Simulation summary

## CO on Te's site in free-standing monolayer 2H-MoTe2
HSE06 results
remark: a lower bound, as the guest's own compounds aren't counted; not checked against measurements
E_f (q = 0), Mo-rich, μ_C from graphite and μ_O from O₂ gas: 0.08 eV
E_f (q = 0), Te-rich, μ_C from graphite and μ_O from O₂ gas: 0.58 eV

## Si adatom defect in free-standing monolayer WSe₂ (2H phase)
rev-vdW-DF2 results
remark: not checked against measurements
formation energy when neutral (from diamond-structure Si): 3.43 eV

## C on Se's site in free-standing monolayer 2H-MoSe2
rev-vdW-DF2 results
remark: a lower bound, as the guest's own compounds aren't counted; not checked against measurements
neutral-defect formation energy (molybdenum-rich, C from graphite): 2.18 eV
neutral-defect formation energy (selenium-rich, C from graphite): 3.10 eV

## N_Se substitutional impurity in free-standing monolayer SnSe with a puckered honeycomb lattice
r2SCAN+rVV10 results
remark: a lower bound, as the guest's own compounds aren't counted; not checked against measurements
formation energy in charge state 0, Sn-rich conditions, with N in equilibrium with N₂ gas: 1.77 eV
formation energy in charge state 0, Se-rich conditions, with N in equilibrium with N₂ gas: 2.42 eV

## C substituting for In in free-standing monolayer InSe
rev-vdW-DF2 results
remark: a lower bound, as the guest's own compounds aren't counted; not checked against measurements
neutral-defect formation energy (indium-rich, C from graphite): 4.86 eV
neutral-defect formation energy (selenium-rich, C from graphite): 3.98 eV

## H-adatom–W-vacancy complex in a free-standing 2H-WS₂ monolayer
r2SCAN+rVV10 results
remark: not checked against measurements
formation energy when neutral (from H2 gas and bcc W): 6.30 eV

## Mo-substitutional Pd in freestanding ML 2H-MoS₂
rev-vdW-DF2 results
remark: not checked against measurements
E_form (neutral, vs. fcc Pd and bcc Mo): 5.13 eV

## O_S substitutional impurity in free-standing monolayer SnS with a puckered honeycomb lattice
rev-vdW-DF2 results
remark: depends on the cell's size; not checked against measurements
neutral-defect formation energy versus O₂(g) and α-S: -1.33 eV

## substitutional Zr on the Hf site in freestanding 1T-HfS₂ monolayer
rev-vdW-DF2 results
remark: a lower bound, as the guest's own compounds aren't counted; not checked against measurements
E_form (neutral, Hf-rich, hcp Zr reservoir): 0.02 eV
E_form (neutral, S-rich, hcp Zr reservoir): -4.69 eV

## an adatom of H on free-standing monolayer PdS2 (pentagonal)
HSE06 results
remark: a hybrid suits the metal reservoir poorly; not checked against measurements
E^f[D^0] with H₂(g) as the reservoir: 1.05 eV

## Al on Ga's site in free-standing monolayer GaTe
rev-vdW-DF2 results
remark: a lower bound, as the guest's own compounds aren't counted; not checked against measurements
neutral defect formation energy (Ga-rich, Al from fcc Al): -0.18 eV
neutral defect formation energy (Te-rich, Al from fcc Al): -0.75 eV

## In on Sn's site beside a vacancy of S in free-standing monolayer 1T-SnS2
rev-vdW-DF2 results
remark: a lower bound, as the guest's own compounds aren't counted; not checked against measurements
zero-charge defect formation energy, tin-rich growth conditions, solid In as reference phase: 0.75 eV
zero-charge defect formation energy, sulfur-rich growth conditions, solid In as reference phase: 0.20 eV

## H on S's site in free-standing monolayer 1T-ZrS2
rev-vdW-DF2 results
remark: depends on the cell's size; not checked against measurements
neutral-defect formation energy versus H₂(g) and α-S: 2.19 eV

## C substituting for Cl in an isolated β-ZrNCl monolayer
r2SCAN+rVV10 results
remark: not checked against measurements
formation energy when neutral (from graphite and Cl2 gas): 7.00 eV

## O on N's site beside a vacancy of N in free-standing monolayer h-BN
HSE06 results
remark: depends on the cell's size; not checked against measurements
formation energy when neutral (from O2 gas and N2 gas): 6.39 eV

## Mo-for-Se substitution in a suspended 2H Janus MoSSe monolayer
rev-vdW-DF2 results
remark: not checked against measurements
formation energy when neutral (from bcc Mo and solid Se): 4.89 eV

## I on P's site in free-standing monolayer phosphorene
HSE06 results
remark: depends on the cell's size; not checked against measurements
formation energy when neutral (from solid I and black P): 1.37 eV
formation energy when neutral (with P from the monolayer itself and the rest from the elements): 1.38 eV

## a vacancy of Ga in free-standing monolayer GaS
r2SCAN+rVV10 results
remark: not checked against measurements
formation energy for q = 0 with μ_Ga = E(bulk Ga): 3.46 eV
formation energy at q = 0 under gallium-rich conditions: 3.46 eV
formation energy at q = 0 under sulfur-rich conditions: 2.00 eV

## substitutional Cd on the Sn site in freestanding 1T-SnSe₂ monolayer
rev-vdW-DF2 results
remark: not checked against measurements
formation energy when neutral (from hcp Cd and α-Sn): 1.21 eV

## substitutional Cu on the Pt site in freestanding 1T-PtSe₂ monolayer
HSE06 results
remark: a hybrid suits the metal reservoir poorly; not checked against measurements
formation energy when neutral (from fcc Cu and fcc Pt): 2.51 eV

## C substituting for Cl in free-standing monolayer BiOCl
rev-vdW-DF2 results
remark: the same atoms are lower as another defect; not checked against measurements
formation energy when neutral (from graphite and Cl2 gas): 8.04 eV

## O₂ incorporated substitutionally on the selenium sublattice of a free-standing GaSe monolayer
rev-vdW-DF2 results
remark: not checked against measurements
zero-charge defect formation energy, reservoirs O₂ gas and elemental solid Se: -3.85 eV

## P on As's site in free-standing monolayer arsenene (buckled honeycomb)
HSE06 results
remark: not checked against measurements
formation energy when neutral (from black P and solid As): 0.13 eV
formation energy when neutral (with As from the monolayer itself and the rest from the elements): 0.10 eV